Computed values

GGA-PBEsol predicts that substitutional molybdenum (Mo<sub>Ge</sub>) in Ge (P-3m1) (1 out of 36) has a ΔE<sub>sub</sub> of 3.0 eV.

r2SCAN+SOC predicts that the neutral silicon vacancy (V<sub>Si</sub>) in Ca1 Ge1 Pd2 Si1 (P4/nmm) (40 atoms per supercell) has an average DOS within approximately ±0.4 eV of the Fermi level of 0.432 states/eV per atom.

r²SCAN gives the neutral tellurium vacancy (V<sub>Te</sub>) (site 2 of 3) in a sheet of S1 Sb6 Te8 (30 atoms per supercell) (remark: doubtful) an IP of 5.2 eV.

r²SCAN predicts that Mn3N2 (R-3c) has a cell parameter a of 4.981 Å, a cell length c of 14.02 Å, a ρ<sub>calc</sub> of 6.375 g cm⁻³, an average nearest-neighbor distance of 1.984 Å and a shortest interatomic distance of 1.984 Å.

HISS gives an Al1 Nb2 V3(10-10) slab (P6<sub>3</sub>/mmc) (12.7 Å slab) a calculated band-gap energy of 0.0 eV.

HISS predicts that an Au4 Rh1 Y5(110) slab (P4/mmm) (5.0 Å slab) has a calculated band-gap energy of 0.0 eV.

r2SCAN+D3(BJ) predicts that NbW2S3Se3 (P3m1) has an average DOS within approximately ±0.4 eV of the Fermi level of 0.254 states/eV per atom.

SCAN+rVV10 gives the (100) surface of HfTiB4 (I-4m2) (8.0 Å film) a work function of 4.7 eV.

r2SCAN+D3(BJ) gives the neutral yttrium vacancy (V<sub>Y</sub>) (9-fold site) in I3 Y2 (C2/m) (30 atoms per supercell) a maximum spin magnetic moment on a single atom of 0.550 Bohr magnetons.

LDA predicts that a Cl6 Ir1 Mg1 Rb1(11-20) slab (P312) (12.5 Å slab) has an IP of 6.3 eV.

HISS predicts that indium at the aluminum position (In<sub>Al</sub>) in Al2 Rh1 Zr1 (P4/mmm) (1 out of 16) has an average DOS within approximately ±0.4 eV of the Fermi level of 0.421 states/eV per atom.

GGA-PBEsol gives ruthenium at the iron position (Ru<sub>Fe</sub>) in Fe1 Ni5 P1 (P4/mmm) (1 out of 4) a ΔE<sub>sub</sub> of 1.1 eV.

HSEsol+SOC gives a C4 Hf1 W3(010) slab (C2/m) (6.2 Å slab) (remark: doubtful: it includes the strain energy of another functional's geometry) a surface energy of 3.2 J/m².

r²SCAN predicts that Ag1 Cr2 H4 O10 Sc1 (P-1) has a cell parameter a of 5.584 Å, a unit cell dimension b of 6.038 Å and a cell length c of 7.320 Å.

mBJ predicts that Al3 Ga1 N3 P1 (Pm) has a CBM effective mass of 0.28 m_e.

HISS gives Nb substituting for V (site 2 of 2) in V3Mo8 (C2/m) (1 in 9) an average DOS within approximately ±0.4 eV of the Fermi level of 0.409 states/eV per atom.

GGA-PBEsol predicts that a neutral native germanium interstitial (Ge<sub>i</sub>) in Ba5 Bi1 Ge2 (I4/mcm) (vs. pure elements, 32 atoms/cell) has an energy of formation of 0.1 eV.

TM gives As2 K2 Pb1 Sn1 (P3m1) a calculated band-gap energy of 0.4 eV.

vdW-DF3-opt2 gives aluminum at the zinc position (Al<sub>Zn</sub>) (site 2 of 4) in Se1 Te3 Zn4 (P3m1) (25% Al doping) a calculated energy separation between the highest filled and lowest empty states of 0.000 eV.

HISS predicts that a neutral native strontium interstitial (Sr<sub>i</sub>) in In7 Mg1 Sr2 (P-4m2) (40 atoms per supercell) has an average DOS within approximately ±0.4 eV of the Fermi level of 0.256 states/eV per atom.

HSE gives Li2 Se2 Si1 Te1 (Cmc2<sub>1</sub>) a direction-averaged hole mass m<sub>h</sub> (harmonic mean) of 0.500 m_e.

vdW-DF3-opt1 predicts that BaMg6Au4 (P-6m2) has an average DOS within approximately ±0.4 eV of the Fermi level of 0.490 states/eV per atom.

vdW-DF-cx gives cadmium at the bismuth position (Cd<sub>Bi</sub>) (3-fold site) in laitakarite (Bi<sub>4</sub>Se<sub>3</sub>) (1 out of 16) (remark: doubtful: it includes the strain energy of another functional's geometry) a ΔE<sub>sub</sub> of 1.0 eV.

r²SCAN gives zinc at the rhodium position (Zn<sub>Rh</sub>) in Rh3 W1 (P6<sub>3</sub>/mmc) (1 out of 18) a ΔE<sub>sub</sub> of 0.5 eV.

MS1 predicts that a Mg3 O6 W1(001) slab (P2<sub>1</sub>/c) (11.3 Å slab) has a calculated band-gap energy of 3.4 eV.

GGA-PBEsol gives the (110) surface of CaV3O8 (C2/m) (14.0 Å film) a surface energy of 1.1 J/m².

HSE gives Cd1 Li2 Se3 Si1 Te1 (Cm) a formation energy of -0.9 eV per atom.

GGA-PBEsol gives W substituting for Mo in MoNi3 (P63/mmc) (1 in 6) a ΔE<sub>sub</sub> of 0.0 eV.

v2-sregTM gives Cd2 Pb4 Se1 Te5 (C2/m) a calculated band-gap energy of 0.2 eV.

r2SCAN+SOC predicts that a Ga1 Ir1 Ti1 Zn1(110) slab (F-43m) (8.6 Å slab) (remark: doubtful: it includes the strain energy of another functional's geometry) has a surface energy of 1.6 J/m².

r²SCAN gives the (101) surface plane of powellite (CaMoO<sub>4</sub>) (9.5 Å slab) a surface energy of 0.7 J/m².

r2SCAN+D3(BJ) predicts that Hf3 S2 Ta1 Te6 (P2/m) has a volume of 28 Å^3/atom.